Calculated properties

1. palladium selenide Pd5Se8 (space group I-4m2), neutral v_{Se} center (3-fold site), 26-atom simulation cell: DFT (r2SCAN) mean radial shift ⟨Δr⟩ of the defect's first neighbours (negative if inward) -0.003 Å, maximum host-atom displacement 0.107 Å